Computed values

r2SCAN predicts that Fe52Co29Zr14Ta5 glass (remark: a learned potential made the glass) has a mass density ρm of 8.409 g cm⁻³, a mean coordination number (MCN) of 12.5, a mean bond length ⟨d⟩ of 2.669 Å and a formation energy per atom (E_form) of 0.0254 eV atom⁻¹.

HSE06 predicts that amorphous Al0.55Si0.36La0.09O1.243N0.292 (remark: a learned potential made the glass) has a computed band gap including tail states of 4.44 eV.

r2SCAN predicts that amorphous Ta80Si20 oxide (remark: a learned potential made the glass) has a static dielectric constant of 15.8.

r2SCAN gives amorphous Ta54Ba46 oxide (remark: a learned potential made the glass) a static dielectric constant of 13.8.